First-principles data

compound; symmetry; functional; result
C2H6IP; Pbca; LMBJ; calculated smallest direct gap 3.993 eV
C3NbTa3W2; P3m1; HSE06; density of states within about 0.2 eV of the Fermi level 0.263 states/eV per atom